Task: estimate the PET-MAD-S 1.6 (machine-learned potential) result for ordered AlP0.5As0.5 (P3m1, #156) (+1.2% biaxial strain in the (0001) plane).
Answer: strain energy per atom 3.368 meV/atom and average of the two in-plane principal stresses (tension taken as positive) 2.038 GPa